{"compound": "bare Cu(111) versus hydroxylated monoclinic HfO2(-111), with 2.3 terminal OH and 2.3 bridging OH per nm²", "system": "initial uptake of tetrakis(ethylmethylamido)hafnium with no inhibitor, precursor at 10 Pa", "method": "transition-state theory on optB88-vdW//r2SCAN+rVV10 (no better than guessing on published processes)", "remark": "r2SCAN+rVV10 missed its lab check on sticking probabilities; first steps on ideal surfaces, not a film's selectivity; this approach missed its lab check on selectivity; uptake on Cu(111) may be too high", "log10 of the uptake rate on Cu(111) over that on crystalline HfO2 (150 °C)": 0.0, "log10 of the uptake rate on Cu(111) over that on crystalline HfO2 (250 °C)": 0.0, "log10 of the uptake rate on Cu(111) over that on crystalline HfO2 (350 °C)": -0.3}